Simulation summary

compound & system & method & remark & result \\
\hline
the gas-phase addition MoO2Cl2 + NH3 → Mo(NH2O)(OH)Cl2 & - & r2SCAN-D4//ωB97X-D3(BJ) & not checked against measurements & H(TS) − H(separated reactants) at 298 K on the triplet (S = 1) surface 310.8 kJ mol⁻¹ \\
amorphous MoO3 with 4.1 OH per nm² (a model of molybdenum's native oxide) & Mo(CO)6 adsorbed, 1.46 nm² cell & r2SCAN+rVV10 & one patch of a glass that a learned potential made & shortest oxygen–hydrogen distance, from the molecule to the surface 2.12 Å; q_Bader of the adsorbed molecule 0.02 e \\